Calculated properties

When BaIr$_4$In$_6$ (I$\bar{4}$2m) is calculated with r2SCAN meta-GGA, the bulk modulus is 110 GPa.